AlMe2Cl adsorbed on α-quartz SiO2(0001) with 9.7 geminal silanols per nm², coverage 0.70 per nm², intact / RPA@PBEsol//r2SCAN+rVV10 (remark: not checked against measurements; counts from the monomer, though the vapour can be largely dimers) / adsorption energy, negative when adsorption is favourable -1.06 eV